First-principles data

Crystal, Space group, Case, Theory, Remark, Result, experiment
Au_Mo point defect in suspended monolayer 2H-MoSe2, -, -, r²SCAN+rVV10, such values missed their lab check, (+2/+1) charge transition level above the VBM -0.63 eV; (+2/+1) charge transition level below the CBM 2.20 eV; (+2/+1) transition level referenced to vacuum -6.21 eV; (+1/0) charge transition level above the VBM 0.29 eV; (+1/0) charge transition level below the CBM 1.28 eV; (+1/0) transition level referenced to vacuum -5.29 eV, -
hexagonal lanthana, -, silver replacing lanthanum (Ag_{La}), DD-RSH-CAM, less sure for a partly filled d or f shell; r2SCAN misplaces the host's 4f levels; the host's gap may be too wide, (+2/+1) charge transition level above the VBM 1.98 eV; (+2/+1) charge transition level below the CBM 4.30 eV; (+1/−2) charge transition level above the VBM 2.12 eV; (+1/−2) charge transition level below the CBM 4.17 eV; (−2/−4) charge transition level above the VBM 5.69 eV; (−2/−4) charge transition level below the CBM 0.59 eV, -
bromellite (beryllium oxide), -, "hydrogen–hydrogen defect pair (H_{i}–H_{i}), energetically preferred configuration in each charge state", r²SCAN, the pair may not be bound; not checked against measurements, "(0/−2) charge transition level above the VBM 6.12 eV; pressure dependence of the (0/-2) level above E_V, d(E_T − E_V)/dP 22 meV/GPa; rate of change with pressure of E_C − E_T for the (0/-2) level 28 meV/GPa", -
monoclinic zirconium dioxide, P2_1/c, manganese replacing zirconium (Mn_{Zr}), DD-RSH-CAM, less sure for a partly filled d or f shell; the carriers may be the host's own; a charge may not be stable; this method missed its lab check, (+3/+1) charge transition level above the VBM 1.36 eV; (+3/+1) charge transition level below the CBM 4.93 eV, -
ZnInGaO4 (indium gallium zinc oxide), R3m, cerium replacing indium (Ce_{In}), DD-RSH-CAM, less sure for a partly filled d or f shell; the host's gap may be too wide; not checked against measurements, (+1/0) charge transition level above the VBM 3.83 eV; (+1/0) charge transition level below the CBM 0.63 eV, -
4H-SiC, P63mc, "F on C's site next to P on C's site, in its lowest form at each charge", r²SCAN, not checked against measurements, "(+2/+1) charge transition level above the VBM 1.96 eV; pressure dependence of the (+2/+1) level above E_V, d(E_T − E_V)/dP 10 meV/GPa; rate of change with pressure of E_C − E_T for the (+2/+1) level -8 meV/GPa", -
zircon-type ZrSiO4, -, tungsten at an interstitial site (W_{i}), HSE06, "a lower state may be missing; spin-orbit coupling matters here, and is left out; less sure for a partly filled d or f shell; the host's gap may be too narrow; this method missed its lab check", (+5/+3) charge transition level above the VBM 2.71 eV; (+5/+3) charge transition level below the CBM 3.74 eV; (+3/+2) charge transition level above the VBM 3.14 eV; (+3/+2) charge transition level below the CBM 3.30 eV; (+2/+1) charge transition level above the VBM 4.22 eV; (+2/+1) charge transition level below the CBM 2.23 eV, -
Cu_i in a-SiBCN:H (8% H), -, mean of per-cell minimum-energy sites, r²SCAN, not checked against measurements; the glass is a bond-switching model; the guest binds to a flaw of the glass in some cells; an electronic state is unsure, (+2/+1) charge transition level above the VBM 0.35 eV, -
tetragonal BaTiO3, P4mm, "As on O's site, on the 1b site with 2 Ti neighbours at a mean 2.05 Å", G0W0@r²SCAN + r²SCAN relaxation energies, the perfect host is probably unstable at 0 K; an unsure finite-size correction; the host's gap is unsure; not converged with the cell's size; not checked against measurements, (+5/+3) charge transition level above the VBM 1.44 eV, -
single-layer h-BN (no substrate) with In_B next to V_N, -, -, dielectric-dependent range-separated hybrid r²SCAN, such values missed their lab check, (+1/0) charge transition level above the VBM 2.73 eV; (+1/0) transition level referenced to vacuum -5.12 eV; (0/−1) charge transition level above the VBM 4.78 eV; (0/-1) transition level referenced to vacuum -3.07 eV, -
B4C, Cm, interstitial H, DD-RSH-CAM, a lower state may be missing; this method missed its lab check, (+1/−1) charge transition level above the VBM 2.33 eV; (+1/−1) charge transition level below the CBM 1.69 eV, -
beta-molybdenum disilicide, P6_222, aluminum at an interstitial site (Al_{i}), DD-RSH-CAM, an unsure finite-size correction; a charge may not be stable; a lower state may be missing; the guest may have taken a host atom's site; this method missed its lab check, (+3/+2) charge transition level above the VBM 0.11 eV; (+3/+2) charge transition level below the CBM 0.25 eV; (+2/+1) charge transition level above the VBM 0.15 eV; (+2/+1) charge transition level below the CBM 0.21 eV, -
freestanding 2H-phase MoS2 monolayer with one Mo atom replaced by Nb under 2% in-plane biaxial tension, -, -, dielectric-dependent range-separated hybrid r²SCAN, such values missed their lab check, (0/−1) charge transition level above the VBM 0.87 eV; (0/−1) charge transition level below the CBM 1.37 eV; (0/-1) transition level referenced to vacuum -5.64 eV, -
corundum (aluminum oxide), -, "nitrogen replacing oxygen (N_{O}), energetically preferred configuration in each charge state", DD-r²SCAN, the spin is unsure; not checked against measurements, "(+1/0) charge transition level above the VBM 1.99 eV; pressure dependence of the (+1/0) level above E_V, d(E_T − E_V)/dP -7 meV/GPa; rate of change with pressure of E_C − E_T for the (+1/0) level 58 meV/GPa", -
zinc-blende aluminum antimonide, -, silicon at an interstitial site (Si_{i}), r²SCAN+rVV10 with HSE06 band edges, "a lower state may be missing; spin-orbit coupling matters here, and is left out", (+2/+1) charge transition level above the VBM 0.78 eV; (+2/+1) charge transition level below the CBM 0.98 eV; (+1/0) charge transition level above the VBM 1.02 eV; (+1/0) charge transition level below the CBM 0.74 eV, -
hafnium vacancy in free-standing single-layer 1T-HfS2, -, -, r²SCAN+rVV10 with spin–orbit coupling, the same atoms are lower as another defect; such values missed their lab check, (+2/0) charge transition level above the VBM -0.18 eV; (+2/0) charge transition level below the CBM 1.74 eV; (+2/0) transition level referenced to vacuum -6.82 eV, -
CuAu-I GaAlAs2, -, "boron replacing arsenic (B_{As}), chemically ordered alloy", HSE06, may be too deep, (0/−1) charge transition level above the VBM 0.27 eV; (0/−1) charge transition level below the CBM 1.57 eV; (−1/−2) charge transition level above the VBM 0.56 eV; (−1/−2) charge transition level below the CBM 1.29 eV, -
alpha-aluminium fluoride, R-3c, germanium replacing aluminum (Ge_{Al}), DD-RSH-CAM, the host's gap may be too wide; this method missed its lab check, (+1/−1) charge transition level above the VBM 10.47 eV; (+1/−1) charge transition level below the CBM 5.05 eV, -
an extra Al atom in amorphous Zn2SiO4, -, mean over cells' lowest sites, r²SCAN, "not checked against measurements; a learned potential made the glass; charge or spin leaves the guest in some cells; a charge between them is left out, as it didn't stay on the guest", (+3/+1) charge transition level above the VBM 2.13 eV, -
GaAl7N8, Cm, "arsenic replacing gallium (As_{Ga}), chemically ordered alloy", HSE06, the host's gap may be too narrow, (+2/0) charge transition level above the VBM 3.24 eV; (+2/0) charge transition level below the CBM 1.99 eV; (0/−2) charge transition level above the VBM 4.53 eV; (0/−2) charge transition level below the CBM 0.70 eV, -
zircon-type hafnium silicate, -, ruthenium at an interstitial site (Ru_{i}), HSE06, a lower state may be missing; less sure for a partly filled d or f shell; the host's gap may be too narrow; this method missed its lab check, (+1/0) charge transition level above the VBM 4.27 eV; (+1/0) charge transition level below the CBM 2.95 eV; (0/−2) charge transition level above the VBM 5.23 eV; (0/−2) charge transition level below the CBM 1.99 eV, -
Cl on S's site beside Cl on S's site in the same plane in free-standing monolayer 2H-WS2, -, -, HSE06, a charge is only barely stable; such values missed their lab check, (0/−1) charge transition level above the VBM 2.28 eV; (0/−1) charge transition level below the CBM 0.08 eV; (0/-1) transition level referenced to vacuum -3.83 eV, -
trigonal lithium niobate, -, ruthenium replacing niobium (Ru_{Nb}), G0W0@r²SCAN + r²SCAN relaxation energies, less sure for a partly filled d or f shell; the host's gap is unsure; not converged with the cell's size; not checked against measurements, (−2/−3) charge transition level above the VBM 4.14 eV, -
zinc-blende InAs, F-43m, Re on In's site, DD-RSH-CAM, "spin-orbit coupling matters here, and is left out; less sure for a partly filled d or f shell; this method missed its lab check", (+1/0) charge transition level above the VBM 0.39 eV; (+1/0) charge transition level below the CBM 0.15 eV, -
fluorine adatom defect on an unsupported buckled honeycomb arsenic monolayer, -, -, r²SCAN+rVV10 with spin–orbit coupling, depends on the cell's size; such values missed their lab check, (+1/0) charge transition level above the VBM 0.33 eV; (+1/0) charge transition level below the CBM 1.47 eV; (+1/0) transition level referenced to vacuum -5.22 eV, -
extra Al atom in amorphous SiOₓ with x = 1.5, -, mean of per-cell minimum-energy sites, PBEsol on r²SCAN geometries, not checked against measurements; the glass is a bond-switching model; inside a band, (+3/+1) charge transition level above the VBM -0.44 eV, -
α-quartz silica, -, "boron–vacancy defect pair (B_{Si}–V_{O}), total spin moment of 1 μB in the 0 charge state and 0 μB in the -1 charge state", HSE06, the pair isn't bound at some charges, (0/−1) charge transition level above the VBM 5.24 eV; (0/−1) charge transition level below the CBM 2.59 eV, -
diamond cubic silicon, -, "tellurium at a substitutional site (Te_{Si}), energetically preferred configuration in each charge state", r²SCAN, -, "(+2/+1) charge transition level above the VBM 0.39 eV; pressure dependence of the (+2/+1) level above E_V, d(E_T − E_V)/dP -7 meV/GPa; rate of change with pressure of E_C − E_T for the (+2/+1) level -10 meV/GPa", "Si (Fd-3m): defect level above the valence band 0.73 eV (for Te, double donor, Te+/Te2+ (A-center), optical threshold, approximate, photo-ESR)"
oxygen interstitial (O_i) in amorphous In-Zn oxide with In:Zn = 2:1, -, "at a site where it rests at charge 0 as a peroxide ion, with O bonded to In at 2.21 Å, In at 2.27 Å, In at 2.27 Å, and O bonded to In at 2.09 Å, In at 2.36 Å, In at 2.64 Å", HSE06, "a learned potential made the glass; not checked against measurements, and a related check on crystals missed; one site in one model", (0/−2) charge transition level above the VBM 1.25 eV, -
wurtzite gallium nitride, -, "cadmium–silicon defect pair (Cd_{Ga}–Si_{Ga}), total spin moment of 1 μB in the +1 charge state and 0 μB in the 0 charge state", HSE06, -, (+1/0) charge transition level above the VBM 0.11 eV; (+1/0) charge transition level below the CBM 3.11 eV, -
"N-doped amorphous In-Ga-O (one N_O, In:Ga = 1:2)", -, O site originally coordinated by two Ga at 1.81 and 1.86 Å and one In at 2.06 Å, HSE06, "a learned potential made the glass; not checked against measurements, and a related check on crystals missed; one site in one model", (+1/−1) charge transition level above the VBM 1.91 eV, -
HfZrO4, Cmmm, Al on Hf's site, r²SCAN with HSE06 band edges + a polaron self-interaction correction, the host's gap may be too narrow; the carriers probably lie mostly on the host's atoms; this method missed its lab check, (0/−1) charge transition level above the VBM 0.88 eV; (0/−1) charge transition level below the CBM 4.42 eV, -